Computed values

Ga vacancy near the interface between SiO2 and GaN(1-100), 1.5 Å into the GaN from interface 2, at a site bonded to 4 N, Fermi level at the VBM of GaN, against α-Ga; HISS (remark: one site in one model; not converged with the cell's size; a hybrid's energy for a metal is a doubtful reference; not checked against measurements); formation energy (q = -3) 14.85 eV
interstitial O in the SiO2/Si(001) interface region, 7.0 Å into the Si from interface 1, bonded to 2 Si at charge 0, Fermi level at the VBM of Si, against O2 molecules; r²SCAN (remark: one site in one model; not checked against measurements); formation energy (q = 0) -2.87 eV